revPBE run on C11b HfPd2, neutral vacant hafnium site (Va_{Hf}), biaxially strained by +2.4% in the (001) plane, supercell of 27 atoms, palladium-rich (remark: doubtful: it includes the strain energy of another functional's geometry) finished: formation energy E_f = 1.9 eV